{"compound": "Pt diffusion in the Σ9 symmetric tilt grain boundary of fcc Cu with (221) boundary plane and [1-10] tilt axis", "method": "RPBE", "remark": "the same calculation in r2SCAN missed its lab check", "migration barrier of the Pt_Cu–V_Cu complex in the [1-10] direction [eV]": 0.47, "migration barrier of the Pt_Cu–V_Cu complex in the [11-4] direction [eV]": 0.47, "Pt interstitial/interstitialcy migration energy, [1-10] direction [eV]": 0.51}